In3Al2Sb2As3 (R3m)
functional: PBE0-1/3
calculated band gap: 1.23 eV